Simulation summary

Si(100)-(2×1) with the dangling bond of every dimer atom saturated by one Cl, O atom (in C4H12O4Ti; bonded to C and Ti, and to Si of the surface) of reacted Ti(OMe)4 (turned into C4H12ClO4Ti (with Cl from the slab, on Si)), θ = 0.85 nm⁻² by HSE06 ΔSCF on r²SCAN+rVV10 geometries (remark: its lab check passed, but had no case like this; other products may be lower) => O 1s binding energy (referenced to the vacuum level of the adsorbate-free surface, calibrated to one measured line) 537.82 eV
(001) facet of monoclinic-phase HfO2, fluorinated to 7.6 bridging F per nm², O atom (in C6H15O3Si; bonded to C and Si; one of 2 alike) of reacted Si(OEt)4 (split into C6H15O3Si (on Hf and O) and C2H5O (on Hf)), θ = 0.95 nm⁻² by PBEsol ΔSCF on r²SCAN+rVV10 geometries (remark: its lab check passed, but had no case like this; one of several forms of this termination; the surface is metastable, as it has a lower form; other products may be lower) => O 1s binding energy (referenced to the vacuum level of the adsorbate-free surface, calibrated to one measured line) 537.99 eV, O 1s BE shift from the substrate signal 1.48 eV
amorphous SiO2 with 4.1 OH per nm², surface O atom (bonded to H and Si, and to Zr of the adsorbate; 0.6 Å below the adsorbate-free surface's top heavy atom) beside the adsorbed product of the step O-H* + (O)2Zr(NMe2)2* → (O)3Zr(NMe2)* + HNMe2 (earlier: Zr(NMe2)4 binds at O-H and loses NMe2 as HNMe2, then the grafted group loses NMe2 as HNMe2 to another O-H), coverage 0.69 per nm² by r²SCAN ΔSCF on r²SCAN+rVV10 geometries (remark: its lab check passed, but had no case like this; one small patch, and a learned potential made the glass; the surface is metastable, as it has a lower form; the product may have lower forms) => O 1s binding energy (referenced to the vacuum level of the adsorbate-free surface, calibrated to one measured line) 539.21 eV, O 1s BE shift from the substrate signal 1.00 eV, O 1s initial-state shift vs. the substrate line 0.77 eV, final-state contribution to the O 1s core-level shift relative to the substrate peak 0.23 eV
clean anatase TiO2(101), surface O atom (bonded to 3 Ti, and to Ti of the adsorbate; 0.5 Å below the adsorbate-free surface's top heavy atom) beside the adsorbed product of the step Ti(OiPr)4 → Ti(OiPr)3* + OiPr*, θ = 0.86 nm⁻² by r²SCAN ΔSCF on r²SCAN+rVV10 geometries (remark: its lab check passed, but had no case like this; the product may have lower forms) => O 1s binding energy (referenced to the vacuum level of the adsorbate-free surface, calibrated to one measured line) 536.00 eV, O 1s BE shift from the substrate signal 0.42 eV, O 1s initial-state shift vs. the substrate line 0.22 eV, final-state contribution to the O 1s core-level shift relative to the substrate peak 0.20 eV
m-HfO2(010) between Mo(110) electrodes, O atom (bonded to 4 Hf at 2.09 to 2.21 Å; 2.6 Å from the defect's centre; 4.0 Å into the monoclinic HfO2(010) from the electrode's outer plane) at interstitial O (1.5 Å outside the electrode's outer plane) in a stack by PBEsol ΔSCF on r²SCAN geometries (remark: atoms' shifts narrowly missed their lab check; one small model of the interface; the oxide's binding energies are probably too high) => O 1s CEBE (zero at EF, scale calibrated to one measured line) 531.71 eV
bare monoclinic ZrO2(-111), surface O atom (bonded to 3 Zr, and to Hf of the adsorbate; 0.3 Å below the adsorbate-free surface's top heavy atom) beside intact adsorbed HfI4, coverage 0.75 per nm² by r²SCAN ΔSCF on r²SCAN+rVV10 geometries (remark: its lab check passed, but had no case like this) => O 1s binding energy (referenced to the vacuum level of the adsorbate-free surface, calibrated to one measured line) 535.21 eV, O 1s BE shift from the substrate signal 0.07 eV, O 1s initial-state shift vs. the substrate line 0.12 eV, final-state contribution to the O 1s core-level shift relative to the substrate peak -0.05 eV
hydroxylated alpha-phase Al2O3 (0001) with 15.3 × 10¹⁴ bridging OH groups per cm², O atom (in a molecule with no bond to the surface; bonded to C and Si; one of 3 alike) of intact adsorbed (3-aminopropyl)triethoxysilane, θ = 0.73 nm⁻² by PBEsol ΔSCF on r²SCAN+rVV10 geometries (remark: its lab check passed, but had no case like this) => O 1s binding energy (referenced to the vacuum level of the adsorbate-free surface, calibrated to one measured line) 537.24 eV, O 1s BE shift from the substrate signal 2.90 eV
bare GaN(10-10), O atom (bonded to N, and to Ga of the surface) of intact adsorbed N2O, coverage 1.01 per nm² by PBEsol ΔSCF on r²SCAN+rVV10 geometries (remark: its lab check passed, but had no case like this) => O 1s binding energy (referenced to the vacuum level of the adsorbate-free surface, calibrated to one measured line) 536.57 eV
hydroxylated wurtzite ZnO(0001), with 5.6 bridging OH per nm², surface O atom (bonded to H and 2 Zn; accepting an H bond from O; 0.2 Å above the adsorbate-free surface's top heavy atom) beside reacted ZnEt2 (split into C2H5Zn (on O) and C2H5 (on Zn)), coverage 0.92 per nm² by PBEsol ΔSCF on r²SCAN+rVV10 geometries (remark: its lab check passed, but had no case like this; the slab has an unscreened polarization field; the slab's own field lowers the top's lines by roughly 0.2 eV against the substrate's; other products may be lower) => O 1s binding energy (referenced to the vacuum level of the adsorbate-free surface, calibrated to one measured line) 534.68 eV, O 1s BE shift from the substrate signal 1.15 eV
adsorbate-free W (110) facet, O atom (bonded to C, and to 2 W of the surface) of intact adsorbed butanal, θ = 0.88 nm⁻² by r²SCAN ΔSCF on r²SCAN+rVV10 geometries (remark: its lab check passed, but had no case like this) => BE(O 1s) relative to the Fermi edge with single-line experimental calibration 531.44 eV
adsorbate-free Cu (100) facet, O atom (in OH; bonded to H, and to 4 Cu of the surface; one of 2 alike) of reacted H2O2 (split into 2 × OH (on Cu)), θ = 0.99 nm⁻² by PBEsol ΔSCF on r²SCAN+rVV10 geometries (remark: other products may be lower) => BE(O 1s) relative to the Fermi edge with single-line experimental calibration 531.51 eV
TiN(111) with a complete O monolayer at the would-be N positions and 1/3 ML of H bound to O, surface O atom (bonded to 3 Ti; level with the adsorbate-free surface's top heavy atom) beside intact adsorbed TaCl5, θ = 1.08 nm⁻² by RPBE ΔSCF on r²SCAN+rVV10 geometries (remark: its lab check passed, but had no case like this; an idealized termination; a bond of the surface opens) => BE(O 1s) relative to the Fermi edge with single-line experimental calibration 530.39 eV
hydroxylated hexagonal La2O3(0001) with a surface OH concentration of 10.0 × 10¹⁴ cm⁻², surface O atom (bonded to H and 2 La; accepting an H bond from O; 0.2 Å above the adsorbate-free surface's top heavy atom) beside the adsorbed product of the step O-Ta(NMe2)4* + H2O → O-Ta(NMe2)3(OH)* + HNMe2 (earlier: Ta(NMe2)5 binds at O-H and loses NMe2 as HNMe2), θ = 0.83 nm⁻² by PBEsol ΔSCF on r²SCAN+rVV10 geometries (remark: its lab check passed, but had no case like this; one of several forms of this termination; the surface is metastable, as it has a lower form; the product may have lower forms; a little less sure, as it converged slowly) => O 1s binding energy (referenced to the vacuum level of the adsorbate-free surface, calibrated to one measured line) 534.48 eV
monoclinic ZrO2(010) slab contacted on both sides by TiN(001), with a surplus of 5.5 O atoms nm⁻², O atom (bonded to 2 Zr at 1.99 to 2.18 Å and 1 La at 2.19 Å; bonded to the added La; 2.6 Å into the monoclinic ZrO2(010) from the electrode's outer plane) at La on Ti's site (0.6 Å outside the electrode's outer plane) in a stack by r²SCAN ΔSCF (remark: atoms' shifts narrowly missed their lab check; one small model of the interface; the oxide's binding energies are probably too high) => O 1s CEBE (zero at EF, scale calibrated to one measured line) 529.81 eV
bare (010) face of beta-Ga2O3, surface O atom (bonded to 4 Ga; 1.6 Å below the adsorbate-free surface's top heavy atom) beside reacted H2S (split into SH (on Ga) and H (on O)), θ = 0.73 nm⁻² by PBEsol ΔSCF on r²SCAN+rVV10 geometries (remark: its lab check passed, but had no case like this; the surface is metastable, as it has a lower form; other products may be lower) => O 1s binding energy (referenced to the vacuum level of the adsorbate-free surface, calibrated to one measured line) 536.90 eV, O 1s BE shift from the substrate signal 0.48 eV